Task: estimate the PBEsol on HSE06 geometries result for Zr-site Sc neighboring Zr-site Ti in baddeleyite (ZrO$_2$) (charge 0, spin 1/2, about C1 symmetry, nucleus: O with 2 Zr at 2.05 to 2.07 Å and 1 Sc at 2.12 Å, 2.69 Å from the atom with the most spin) (remark: a lower, rearranged state exists).
Answer: isotropic hyperfine parameter a for ¹⁷O -6.49 MHz, anisotropic ¹⁷O hyperfine coupling constant b (A∥ = a + 2b) -14.9 MHz, C$_Q$(¹⁷O) 1.33 MHz and spin density integrated over the atom's Voronoi cell 0.097 electrons

Task: estimate the r²SCAN on HSE06 geometries result for O-site Cl neighboring Al-site Ge in sapphire (Al$_2$O$_3$) (charge -1, spin 1/2, about C1 symmetry, nucleus: O with 3 Al at 1.78 to 1.88 Å, 2.84 Å from the atom with the most spin) (remark: in a test radical the isotropic part was over 25% off the all-electron value).
Answer: isotropic hyperfine parameter a for ¹⁷O -24.4 MHz and anisotropic ¹⁷O hyperfine coupling constant b (A∥ = a + 2b) -4.20 MHz

Task: estimate the HSE06 result for Hf-site Sn neighboring Hf-site Sn in baddeleyite-type HfO$_2$ (charge +1, spin 1/2, about C1 symmetry, nucleus: O with 1 Sn at 2.17 Å and 2 Hf at 2.18 to 2.24 Å, with the most spin).
Answer: isotropic hyperfine parameter a for ¹⁷O -47.6 MHz, anisotropic ¹⁷O hyperfine coupling constant b (A∥ = a + 2b) -119 MHz, C$_Q$(¹⁷O) -13.1 MHz, quadrupole asymmetry parameter 0.33, spin density integrated over the atom's Voronoi cell 0.799 electrons and s-orbital spin population in the atom's PAW sphere 0.012 electrons

Task: estimate the DD-PBE0 on HSE06 geometries result for Ga-site Au in monoclinic Ga$_2$O$_3$ (charge +1, spin 1/2, on the Ga site with 6 O at a mean 2.00 Å, about C1 symmetry, nucleus: O with 2 Ga at 1.87 to 2.00 Å and 1 Au at 2.00 Å, 2.0 Å from the atom with the most spin).
Answer: isotropic hyperfine parameter a for ¹⁷O -12.7 MHz, anisotropic ¹⁷O hyperfine coupling constant b (A∥ = a + 2b) -6.14 MHz and spin density integrated over the atom's Voronoi cell 0.032 electrons

Task: estimate the DD-PBE0 on HSE06 geometries result for Ir on Ti's site in rutile TiO2 (P42/mnm) (charge 0, spin 1/2, about C2h symmetry, nucleus: O with 2 Ti at 1.91 to 1.95 Å and 1 Ir at 2.02 Å, 2.02 Å from the atom with the most spin, mean of 2 alike).
Answer: isotropic hyperfine parameter a for ¹⁷O -0.76 MHz, anisotropic ¹⁷O hyperfine coupling constant b (A∥ = a + 2b) -1.50 MHz, C$_Q$(¹⁷O) -5.05 MHz and spin density integrated over the atom's Voronoi cell 0.005 electrons

Q: What does HSE06 give for Zr-site Y in HfZrO$_4$ (Pc, No. 7) (polar orthorhombic phase, Hf and Zr in alternate (001) planes, charge +1, spin 1, about C1 symmetry, nucleus: O with 2 Hf at 2.06 to 2.34 Å, 1 Zr at 2.18 Å and 1 O at 2.34 Å, 2.93 Å from the atom with the most spin) (remark: a lower, rearranged state exists)?
A: The isotropic hyperfine parameter a for ¹⁷O is -22.0 MHz, the anisotropic ¹⁷O hyperfine coupling constant b (A∥ = a + 2b) is -25.5 MHz, the C$_Q$(¹⁷O) is -5.06 MHz, the quadrupole asymmetry parameter is 0.36, the spin density integrated over the atom's Voronoi cell is 0.330 electrons and the s-orbital spin population in the atom's PAW sphere is 0.008 electrons.

Q: What does DD-PBE0 on HSE06 geometries give for Si-site P neighboring Hf-site Ti in HfSiO$_4$ (I4$_1$/amd, No. 141) (charge -2, spin 1/2, about C1 symmetry, nucleus: O with 1 Si at 1.62 Å, 1 Ti at 2.11 Å and 1 Hf at 2.21 Å, 2.11 Å from the atom with the most spin)?
A: The isotropic hyperfine parameter a for ¹⁷O is 5.03 MHz, the anisotropic ¹⁷O hyperfine coupling constant b (A∥ = a + 2b) is -1.05 MHz and the spin density integrated over the atom's Voronoi cell is 0.013 electrons.

Q: What does PBEsol on HSE06 geometries give for Y-site Ge neighboring H in an interstitial position in cubic Y$_2$O$_3$ (charge -1, spin 1/2, on the Y site with 6 O at a mean 2.28 Å, about C1 symmetry, nucleus: O with 1 Ge at 1.93 Å and 3 Y at 2.24 to 2.41 Å, 1.93 Å from the atom with the most spin) (remark: this charge is never the stable one)?
A: The isotropic hyperfine parameter a for ¹⁷O is 0.02 MHz, the anisotropic ¹⁷O hyperfine coupling constant b (A∥ = a + 2b) is -7.84 MHz, the C$_Q$(¹⁷O) is -2.57 MHz and the spin density integrated over the atom's Voronoi cell is 0.055 electrons.

Q: What does DD-PBE0 on HSE06 geometries give for O-site C neighboring Si-site Zr in quartz (SiO$_2$) (P3$_2$21, No. 154) (charge +1, spin 1/2, about C1 symmetry, nucleus: O with 1 Si at 1.61 Å and 1 Zr at 1.93 Å, 2.8 Å from the atom with the most spin) (remark: a lower, rearranged state exists)?
A: The isotropic hyperfine parameter a for ¹⁷O is -9.06 MHz, the anisotropic ¹⁷O hyperfine coupling constant b (A∥ = a + 2b) is -4.50 MHz, the C$_Q$(¹⁷O) is -3.08 MHz and the spin density integrated over the atom's Voronoi cell is 0.032 electrons.

Task: estimate the r²SCAN on HSE06 geometries result for Sr-site Na neighboring Sr-site Na in tetragonal SrTiO$_3$ (I4/mcm, No. 140) (charge -1, spin 1/2, about C1 symmetry, nucleus: O with 2 Ti at 1.90 to 1.98 Å and 2 Sr at 2.69 to 2.73 Å, 2.72 Å from the atom with the most spin, mean of 2 alike) (remark: this charge is never the stable one; some of the distortion may be the host's own; in a test radical the isotropic part was over 25% off the all-electron value).
Answer: isotropic hyperfine parameter a for ¹⁷O -10.6 MHz and anisotropic ¹⁷O hyperfine coupling constant b (A∥ = a + 2b) -11.1 MHz

Task: estimate the r²SCAN on HSE06 geometries result for O-site N neighboring O-site N in MgO (Fm$\bar{3}$m, No. 225) (charge +3, spin 1/2, about C2v symmetry, nucleus: O with 6 Mg at 2.09 to 2.12 Å, 2.83 Å from the atom with the most spin) (remark: in a test radical the isotropic part was over 25% off the all-electron value).
Answer: isotropic hyperfine parameter a for ¹⁷O 1.11 MHz and anisotropic ¹⁷O hyperfine coupling constant b (A∥ = a + 2b) 0.07 MHz